Simulation summary

intermetallic La2InAl [Fm-3m] / r2SCAN / average DOS within approximately ±0.2 eV of the Fermi level: 0.389 states/eV per atom / average Fermi velocity: 4.691 10⁵ m/s / intraband plasma frequency ωp (isotropic average): 3.153 eV / direction-averaged ρλ: 33.97 10⁻¹⁶ Ω m²
Sc2GeTe [R3m] / SG4 / V/N: 22.7 Å3/atom
Co4Ni [I4/m] / PBEsol / formation energy per atom: 0.01 eV per atom
La4PAsSb2 [P2/m], under uniaxial strain of +1% in the [001] direction / HISS+SOC / calculated bandgap: 0.00 eV
Cd2MgS2Te [P3m1] / PBEsol / elastic stiffness constant C44: 12.19 GPa / Poisson's ratio (Voigt–Reuss–Hill average): 0.360 / longitudinal acoustic velocity (polycrystalline average): 3.954 km s⁻¹ / polycrystalline shear wave velocity: 1.849 km s⁻¹ / θD from elastic constants: 206.6 K
intermetallic BaSr2Pd6Sn3 [C2/m] / PBEsol / average DOS within approximately ±0.4 eV of the Fermi level: 0.532 states/eV per atom / polycrystalline shear modulus in the Voigt-Reuss-Hill approximation: 27.05 GPa / Young's modulus (Voigt–Reuss–Hill average): 70.66 GPa / maximum zone-centre phonon frequency ω_max of the modelled cell: 198.4 cm^-1 / mixing energy relative to BaPd2Sn and SrPd2Sn in the R-3m structure: 2.569 meV atom⁻¹ / Poisson's ratio (Voigt–Reuss–Hill average): 0.306
Sc4MgAg [P4/mmm] / LDA (remark: doubtful: it relaxed to a cell whose proportions differ from the given one's by over 8%) / V/N: 21.2 Å3/atom
In2GaAlP4 [P3m1], at 8 GPa / optB88-vdW / calculated bandgap: 0.82 eV [experiment: Al0.25Ga0.25In0.5P (alloy, F-43m) at ambient pressure: band gap 2.25 eV (disordered alloy, at direct-indirect crossover composition)]
As3PO4F4 [P1] / HSE06+D3(BJ) / K0: 13 GPa
Rb2AsPSe6 [Imm2] / PBEsol+D3(BJ) (remark: doubtful: it relaxed to a cell whose proportions differ from the given one's by over 8%) / V/N: 26.9 Å3/atom
intermetallic LaIr3Zn2 [P6/mmm] / HSE06 / formation energy per atom: -0.49 eV per atom
stannite Cu2CdSiTe4 [I-42m] / MACE-MPA-0+D3(BJ) (machine-learned potential) / V/N: 27.7 Å3/atom